Computed values

1. KBaVF₆ (space group P3m1, #156), neutral F-site vacancy (v_{F}) (site 2 of 2), calculated in a cell of 27 atoms: optB88-vdW net spin moment of the cell 7 μB, largest spin moment on one atom 2.280 μB
2. LaAlTa₂O₈ (space group Cm, #8), neutral O-site vacancy (V_{O}) (site 4 of 8), calculated in a cell of 48 atoms: GGA-PBEsol calculated widest gap near the Fermi level 2.886 eV, calculated gap between filled and empty levels 0.075 eV
3. PbMn₂O₆ (space group P3̄1m, #162): DFT-LDA (remark: not the ground state) density of states within about 0.2 eV of the Fermi level 0.489 states/eV per atom, spin polarisation near the Fermi level 58.19 %, largest spin moment on one atom 2.290 μB
4. Ti₂FeIr (space group P4/mmm, #123), (110) surface plane, 6.3 Å thick film: GGA-PBEsol work function 4.6 eV
5. Nb₅Se₄ (space group I4/m, #87): r2SCAN+rVV10 density of states within about 0.4 eV of the Fermi level 0.516 states/eV per atom
6. Sc₈SnSb₅ (space group I4̄, #82), Pb incorporated on the Sb sublattice (Pb_{Sb}) (site 1 of 2), 1 out of 10: r2SCAN meta-GGA substitution energy 1.0 eV
7. CaZrIr₂Al (space group I4̄m2, #119), (100) surface plane, 4.2 Å thick film: DFT-LDA (remark: doubtful) density of states within about 0.2 eV of the Fermi level 0.738 states/eV per atom
8. Nb2CuC (space group P63/mmc), (11-20) surface, 6.2 Å film: r2SCAN meta-GGA work function 3.3 eV
9. SrSnO3 (space group R-3c), Pb substituting for Sn, 1 in 8: WC (remark: doubtful: it includes the strain energy of another functional's geometry) substitution energy 2.6 eV
10. PdMoP2 (space group P63/mmc), neutral P interstitial, 32-atom cell: vdW-DF-cx density of states within about 0.4 eV of the Fermi level 0.357 states/eV per atom
11. tiemannite (HgSe), Mn incorporated on the Hg sublattice (Mn_{Hg}), 1 out of 16: r2SCAN meta-GGA net spin moment of the cell 4.926 μB, largest spin moment on one atom 4.407 μB
12. ordered Rb₀.₅Li₀.₅Br (space group P4/nmm, #129), (100) surface plane, 10.0 Å thick film: WC electron affinity 2.0 eV
13. SrTa₄O₁₁ (space group P6₃22, #182), vanadium incorporated on the Ta sublattice (site 2 of 2), 1 out of 8: GGA-PBEsol substitution energy 2.6 eV
14. RhBi4 (space group P4/nbm), (110) surface, 13.3 Å film: r2SCAN meta-GGA mean distance to the nearest neighbour 2.790 Å, distance between the film's outermost nuclei 12.22 Å, shortest distance between two atoms 2.740 Å
15. TiCo3 (space group C2/m): r2SCAN meta-GGA (remark: doubtful) density of states within about 0.4 eV of the Fermi level 0.868 states/eV per atom, spin polarisation near the Fermi level -75.01 %, largest spin moment on one atom 1.464 μB
16. In₂B₂As₃Sb (space group Cm, #8): HSE06 hybrid DFT density of states within about 0.4 eV of the Fermi level 0.101 states/eV per atom
17. TaTi₃Mo₂Pt₂ (space group I4mm, #107): GGA-PBEsol volume 16 Å³/atom
18. TiAl3-type Pd₃In (space group I4/mmm, #139), Sb incorporated on the Pd sublattice (Sb_{Pd}) (site 2 of 2), 1 out of 24: r2SCAN+SOC (remark: doubtful: it includes the strain energy of another functional's geometry) substitution energy 0.7 eV
19. Sc₈Si₄Te₃Se (space group R3̄m, #166): PET-OMat-S (machine-learned potential) shear modulus (Hill average) 38.51 GPa, Young's modulus (Hill average) 97.28 GPa, elastic constant C11 113.3 GPa, elastic constant C12 38.38 GPa, elastic constant C13 50.49 GPa, elastic constant C33 110.8 GPa
20. CuAsO₄ (space group I4₁md, #109), (100) surface plane, 9.5 Å thick film: GGA-PBEsol ionization potential 7.4 eV
21. Zr5Pb3Se (space group P63/mcm), S substituting for Se, 1 in 4: HISS density of states within about 0.4 eV of the Fermi level 0.339 states/eV per atom
22. CuGaOS (space group P2₁/c, #14), (001) surface plane, 5.9 Å thick film: HSEsol electron affinity 3.3 eV
23. Ca₂AuGa (space group P4/mmm, #123), (110) surface plane, 10.1 Å thick film: DFT-LDA calculated band gap 0.0 eV
24. CaSnO3 (space group R-3), (10-11) surface, 9.1 Å film: r2SCAN meta-GGA surface energy 1.4 J/m2
25. Sr₅Au₂Ag (space group Fmmm, #69), Ni incorporated on the Au sublattice (Ni_{Au}), 1 out of 8: r2SCAN meta-GGA lattice constant a 11.85 Å, lattice constant b 11.73 Å, lattice constant c 15.70 Å, mean distance from the doped site to its 9 nearest neighbours 3.201 Å, change in volume per atom -0.840 %
26. Nb₅Si₃ (space group Fmmm, #69), W incorporated on the Nb sublattice (W_{Nb}) (4-fold site), 1 out of 20: r2SCAN meta-GGA density of states within about 0.4 eV of the Fermi level 0.424 states/eV per atom
27. Ga₆Al₂P₇Sb (space group P1, #1), In incorporated on the Al sublattice (In_{Al}) (next to 2 P and 2 Sb), 1 out of 4: DFT-LDA (remark: doubtful: it includes the strain energy of another functional's geometry) substitution energy 0.8 eV
28. LaZrTaN3 (space group P21/m): r2SCAN meta-GGA density of states within about 0.4 eV of the Fermi level 0.303 states/eV per atom
29. RbKZnGe (space group Amm2, #38): r2SCAN meta-GGA elastic Debye temperature 161.8 K
30. HfSb2 (space group I4/mcm), (101) surface, 6.8 Å film: HSE06 hybrid DFT work function 4.4 eV
31. CdHg4Te5 (space group I-4), As substituting for Te (next to 4 Hg), 1 in 15: DFT-LDA substitution energy 0.9 eV
32. CsLi2Sb (space group Pmmn), (100) surface, 14.3 Å film: HSE06 hybrid DFT calculated band gap 1.6 eV